GaHo (Cmcm), gap: HSE06, wavelength: 300, period: 100, width: 30, height: 150
functional: Meep, on r2SCAN
extinction ratio of the wire-grid polarizer at 300 nm: 27.1 dB
optical transmittance of the wire grid at a wavelength of 300 nm: 56 %